Calculations on a Ga atom (neighbours O at 1.83, 1.87 and 1.89 Å; nearest metal Zn at 2.75 Å; 1.82 Å from the defect) with the most spin in its sphere at an O vacancy (charge +1; the missing O was bonded to 2 Ga and 1 Zn; nearest metals Ga at 1.8 Å, Zn at 1.9 Å, Ga at 2.2 Å, Ga at 2.7 Å and Zn at 3.3 Å) in amorphous Ga-Zn oxide (Ga:Zn = 2:1) with DFT-r2SCAN (remark: a learned potential made the glass; this form is never the stable one in HSE06) yield a site-projected s spin magnetisation (PAW sphere) of 0.113 electrons, a p contribution to the atom's net spin in its projector augmented-wave (PAW) sphere of 0.116 electrons and a d contribution to the atomic spin moment inside the PAW sphere of 0.010 electrons.

Calculations on a Zr monomer on Ru(0001) with transition-state theory on PBEsol with r2SCAN+rVV10's prefactor (remark: the same calculation in r2SCAN+rVV10 missed its lab check on barriers) yield a single-path hopping rate in the most favorable direction at 25 °C of 740000 s⁻¹, a single-path hopping rate in the most favorable direction at 100 °C of 1.5e+07 s⁻¹, a single-path hopping rate in the most favorable direction at 250 °C of 4.7e+08 s⁻¹ and a single-path hopping rate in the most favorable direction at 400 °C of 3.2e+09 s⁻¹.